DFT results

PtNiAgCu5 (space group Pmm2), +1.5% uniaxial strain along [001] | DFT (PBE) | density of states within about 0.2 eV of the Fermi level 0.478 states/eV per atom | energy relative to the unstrained cell 0.306 meV/atom | uniaxial stress, positive in tension 0.730 GPa
WSbCl (space group P6̄m2) | DFT (r2SCAN) | density of states within about 0.2 eV of the Fermi level 0.608 states/eV per atom
Hf₂GeSiTe₂ (space group P4̄m2), +1% biaxial strain in the (001) plane | DFT (PBE) (remark: doubtful) | density of states within about 0.2 eV of the Fermi level 0.112 states/eV per atom
VPtS₄ (space group P2/m), on the lattice of TaPtS4 | PBE+D3(BJ) | density of states within about 0.2 eV of the Fermi level 0.428 states/eV per atom | spin polarisation near the Fermi level 82.47 % | largest spin moment on one atom 1.025 μB